{"formula": "the reaction WCl6* → WCl5* + Cl* on Si-terminated tetragonal WSi2(112) precovered with 4.8 CH3 per nm²", "case": "1.24 nm² cell", "xc": "RPBE//rev-vdW-DF2", "remark": "an adsorbed state may be short-lived; the barrier may be too high, as the path starts above the reactants' lowest state; the layer rearranges into a higher form than its reference, and a lower one may exist", "reverse barrier referenced to the products adsorbed separately [eV]": 0.48}
{"formula": "dissociation of adsorbed SiH₃Cl into SiH₃* and Cl* on Si-terminated NiSi₂(111) bearing 5.2 CH₂CHCH₂ per nm²", "case": "surface cell area 1.15 nm²", "xc": "RPBE//rev-vdW-DF2", "remark": "the surface itself rearranges; the layer has a lower arrangement that the search missed; the layer rearranges into a higher form than its reference, and a lower one may exist; the search may have missed a lower arrangement of the layer; only an estimate, as no saddle converged", "reverse barrier referenced to the products adsorbed separately [eV]": 2.45}
{"formula": "the reaction SiH3CH3* → CH3* + SiH3* on Si-terminated NbSi2(10-12) precovered with 16.3 F per nm²", "case": "1.53 nm² cell", "xc": "r²SCAN+rVV10//rev-vdW-DF2", "remark": "the same calculation in rev-vdW-DF2 missed its lab check on clean surfaces' barriers; the surface itself rearranges; the layer rearranges into a higher form than its reference, and a lower one may exist; the layer has a lower arrangement that the search missed; may include a further rebuilding of the surface; a lower path, on which other bonds change too, may exist", "reverse barrier referenced to the products adsorbed separately [eV]": 4.37}
{"formula": "reaction CH3* → CH2* + H* on Si-terminated CoSi2(111) precovered with 5.4 CH3 per nm²", "case": "surface cell area 1.12 nm²", "xc": "r²SCAN+rVV10//rev-vdW-DF2", "remark": "the same calculation in rev-vdW-DF2 missed its lab check on clean surfaces' barriers; the surface itself rearranges; counts from the reactant's rearranged layer", "reverse barrier referenced to the products adsorbed separately [eV]": 0.47, "transition-state destabilization relative to the clean surface, both energies referenced to the gas (positive = less stable) [eV]": 0.28}